Simulation summary

ωB97M-V/SMD//B3LYP-D4 run on Sn-O bond scission of Sn(OH)3-OSi(OH)3 by water in aqueous solution, as a cluster model of Sn silicate, microsolvated by 3 additional waters, hydrolysis in pure water (remark: this method missed its lab check; includes the metal's uptake of water; the metal may hold too few waters; forms with a further bridge, which can be much lower, were left out) finished: electronic energy of the product complex relative to the separated reactants = -91.8 kJ/mol
PBE0-D3(BJ)//ωB97X-D3(BJ) run on gaseous Rh(OOH)F5 (remark: spin-contaminated; a ground state's spin is unsure; a species has a lower, rearranged form) finished: energy of the quartet relative to the doublet = 1.0 kJ/mol
PBEsol on rescaled r²SCAN geometries run on an extra B atom in amorphous Ta4N5, in one cell, at the most stable site, with nearby atoms N 1.46, Ta 2.15, Ta 2.22, Ta 2.29, Ta 2.30 Å away, without zero-point energy (remark: not checked against measurements; a learned potential made the glass) finished: solution energy at the most stable site (per atom, from α-rhombohedral B) = -0.71 eV
transition-state theory on r²SCAN+rVV10 run on B-doped silica glass with B/Si = 4/15 (simulated as Si30B8O72), reaction B-O + H2 → B-H + H-O of one molecule with one B-O bond, local environment of one typical 1.37 Å bond: 3 O around the attacked B, 1 B and 1 Si around the departing O, with a 118° bond angle at the latter (remark: not checked against measurements; the glass is a bond-switching model; the attacked bond doesn't fully break; no tunnelling or back reaction) finished: log10 of the prefactor in s⁻¹ (including the zero-point term, 900 °C) = 11.9
optB88-vdW//rev-vdW-DF2 run on dissociation of adsorbed SiH3CH3 into adsorbed CH3 and SiH3 on the Co/Si-terminated CoSi(100) surface bearing 8.5 Cl atoms per nm², 1.17 nm² surface supercell (remark: not checked against measurements; the surface itself rearranges) finished: reaction energy (each species adsorbed separately) = 1.55 eV
r²SCAN+rVV10 on rev-vdW-DF2 geometries run on bare (1-102)-oriented α-Al2O3 substrate, ordered monolayer of the amine C10H6F17N (R-NH2 → RNH2*, R = 1H,1H,2H,2H-perfluorodecyl) (remark: this kind of calculation missed its lab check) finished: packing density with the lowest energy per molecule (out of 2.05, 2.74 and 3.08) = 2.05 molecules/nm²
LAK on r²SCAN geometries run on amorphous phase of In-Ga-Zn-O with 2:1:2 cation stoichiometry, O atom (bonded to 1 In and 2 Zn; 3.03 Å from the defect) at an O vacancy holding two H (charge 0; as two H on metals; the missing O was bonded to 2 In and 1 Zn; nearest metals Zn at 2.0 Å, In at 2.1 Å, Zn at 2.9 Å, In at 3.1 Å and Zn at 3.4 Å) (remark: such values missed their lab check; a learned potential made the glass; includes a lasting rearrangement of the glass) finished: quadrupole coupling C_Q of ¹⁷O = 4.96 MHz
rev-vdW-DF2 run on the reaction Ru(acac)3* → Ru(CH3C(O)CHC(CH2)O)(acac)2* + H* on Ru(0001) precovered with 3.1 C2H5 per nm², 1.59 nm² cell, acac: acetylacetonate (remark: this method missed its lab check on clean surfaces' barriers; any barrier to entering the layer is left out) finished: energy of the transition state relative to the gas-phase reactant = -2.13 eV
RPBE on r²SCAN geometries run on AuAl2 in Fm-3m, Mo on Al's site (remark: not checked against measurements; a moment differs between the k-meshes; may not be converged with the cell's size) finished: solution energy (against bulk Mo and bulk Al) = 2.63 eV
TASK run on a Si vacancy near the interface of SiO2 on Si(111), 1.5 Å into the Si from interface 2, at a site bonded to 4 Si (remark: one site in one model; one charge is only metastable; the defect moves or rebonds away from this site; the same calculation in HSE06 missed its lab check) finished: transition level above valence band of Si (+2/+1) = -0.44 eV
r²SCAN+rVV10 run on N on Se's site beside N on Se's site across the layer in free-standing monolayer 2H-MoSe2 (remark: not checked against measurements) finished: formation energy when neutral (from N2 gas and solid Se) = 2.71 eV
r²SCAN on HSE06 geometries run on HfO2 in Pca21, N on O's site next to Sc on Hf's site, charge +3, spin 1/2, on the O site with 3 Hf at a mean 2.10 Å, about C1 symmetry, nucleus: Sc with 6 O at 1.96 to 2.27 Å and 1 N at 2.29 Å, part of the defect, 2.29 Å from the atom with the most spin (remark: the electron may be partly the host's own) finished: net spin on the atom (in its Voronoi cell) = 0.015 electrons
DFT (r2SCAN) run on amorphous phase of In-Ga-Zn-O with 3:1:2 cation stoichiometry, O atom (bonded to 2 In, 1 Ga and 1 Zn; 2.83 Å from the defect) at an O vacancy holding two H (charge 0; as two H on metals; the missing O was bonded to 4 In; nearest metals In at 2.1 Å, In at 2.2 Å, In at 2.5 Å, In at 2.5 Å and Ga at 3.6 Å) (remark: not checked against measurements; a learned potential made the glass; with the core hole its sign may differ) finished: initial-state O 1s binding-energy shift (relative to its element's mean in the defect-free film) = 0.68 eV, initial-state O 1s binding-energy shift (relative to the same atom without the defect) = 0.01 eV
r²SCAN+rVV10 run on low-cristobalite SiO2(101) (single-silanol coverage: 4.9 nm⁻²), band of the symmetric Hf-Cl stretch of Cl bonded to Hf (one mode per cell) at the reacting site after the step Zn-O-H* + HfCl4 → Zn-O-HfCl3* + HCl (earlier: ZnMe2 binds at O-H and loses Me as CH4, then H2O replaces the grafted group's Me with OH, releasing CH4), 1.6 nm² supercell (remark: the product may have lower forms) finished: mean length of the stretching bonds = 2.341 Å, Cartesian force constant between the bond's two atoms (along the bond) = 14.1 eV/Å²
ωB97M-V//r²SCAN+rVV10 with a CCSD(T) cluster correction run on Cl-covered Ge(001)-2×1, reaction P(SiH3)3(g) + Cl* → P(SiH3)2* + SiH3Cl(g) (exchange with a surface group; the two bonds swap partners) at a surface Ge atom, 2.56 nm² cell (remark: not checked against measurements) finished: activation barrier (from the adsorbed state) = 0.55 eV, transition-state energy (relative to the separated reactants) = 0.07 eV, reverse barrier (from the adsorbed products) = 0.88 eV
DFT (r2SCAN) run on C in Fd-3m, Sn on C's site next to a vacancy of C, net spin 1 μB at charge +1 and 2 μB at charge 0 finished: mass-weighted displacement ΔQ between the charge states (+1/0) = 0.11 amu^½ Å, largest displacement of an atom between the charge states (+1/0) = 0.01 Å
hybrid DFT (HSE06) run on monoclinic ZrO2 in P21/c, Co on Zr's site, charge +2, spin 5/2, about C1 symmetry, nucleus: O with 3 Zr at 2.15 to 2.23 Å, 2.93 Å from the atom with the most spin (remark: a lower, rearranged state exists; the ground state is unsure) finished: isotropic ¹⁷O hyperfine coupling a = -9.96 MHz, axial ¹⁷O hyperfine coupling b (A∥ = a + 2b) = -24.5 MHz, quadrupole coupling eQVzz/h of ¹⁷O = -13.1 MHz, field-gradient asymmetry η = 0.03, net spin on the atom (in its Voronoi cell) = 0.794 electrons, net s spin on the atom (in its PAW sphere) = 0.012 electrons
RPBE+D4 run on O diffusion along the coincidence interface of Mo(110) with two sheets of graphene, commensurate 16:22 surface cells, θ = 6.2°, ε(graphene) = -0.1%, -2.6% (remark: the same calculation in r2SCAN missed its lab check; an idealized interface; its electronic state is unsure; its dispersion energy is unsure) finished: segregation energy from its most stable site in bulk Mo (negative if bound) = -3.38 eV
LAK ΔSCF on r²SCAN geometries run on amorphous In-Ga oxide (In:Ga = 1:1), metal atom (of those within 4 Å) whose 1s level changes most at interstitial H (charge +1) (remark: not checked against measurements; a learned potential made the glass; some sites include a lasting rearrangement of the glass) finished: scatter (1σ) of the core-level Ga 2p binding-energy shift (over 13 sites where that is Ga) = 0.27 eV, scatter (1σ) of the core-level In 3d binding-energy shift (over 19 sites where that is In) = 0.26 eV
PBEsol on HSE06 geometries run on heterostructure of Al2O3 on 4H-SiC with (0001) substrate orientation, C dangling bond (backed by three Si) with added F (charge 0; 0.4 Å into the 4H-SiC from the interface at the C face (000-1) of 4H-SiC; nearest its centre are C at 0.7 Å, F at 0.7 Å and Si at 2.1 Å) in a stack (remark: atoms' shifts narrowly missed their lab check; one small model of the interface; includes a wider rearrangement of the stack) finished: initial-state C 1s binding-energy shift caused by the defect (one atom 3.1 Å from the defect's centre) = 0.06 eV, initial-state O 1s binding-energy shift caused by the defect (one atom 3.3 Å from the defect's centre) = -0.23 eV, initial-state Al 2p binding-energy shift caused by the defect (one atom 3.4 Å from the defect's centre) = 0.23 eV, initial-state C 1s binding-energy shift caused by the defect (mean over 2 atoms 3.5 Å from the defect's centre) = 0.11 eV, initial-state C 1s binding-energy shift caused by the defect (one atom 3.6 Å from the defect's centre) = 0.21 eV
HISS run on Si on C's site near the interface of SiO2 on 4H-SiC(11-20), 6.8 Å into the 4H-SiC from interface 1, at a site bonded to 4 Si (remark: one site in one model; shallow levels aren't counted) finished: stable charge with the Fermi level at the VBM of 4H-SiC = 1 e, stable charge with the Fermi level at the CBM of 4H-SiC = 0.00 e
DFT (r2SCAN) run on wurtzite gallium mononitride in P6_3mc, vacancy-boron pair (V_{Ga}–B_{Ga}), charge 0, C1 symmetry, local vibrational mode: the 3rd highest of 6, in a phonon gap (remark: its lab check passed, but had no case like this; the ground state's spin is unsure) finished: isotope shift of the harmonic wavenumber (¹⁰B in place of ¹¹B at the defect's B) = 3.2 cm-1
detailed balance with unit sticking on RPBE//rev-vdW-DF2 run on SiH2(CH3)2(ads) on W(110) (remark: the same calculation in rev-vdW-DF2 missed its lab check on binding energies) finished: log10 of the desorption rate constant in s⁻¹ (200 °C) = 2.3, log10 of the desorption rate constant in s⁻¹ (300 °C) = 4.9, log10 of the desorption rate constant in s⁻¹ (400 °C) = 6.6
hybrid DFT (HSE06) run on rutile tin(IV) oxide in P4_2/mnm, yttrium at the tin position, charge +1, spin 1, about C2v symmetry, nucleus: O with 2 Sn at 2.04 Å and 1 Y at 2.18 Å, 3.01 Å from the atom with the most spin, mean of 2 alike (remark: the sign means little, as η is near 1) finished: quadrupole coupling eQVzz/h of ¹⁷O = 4.70 MHz, field-gradient asymmetry η = 0.93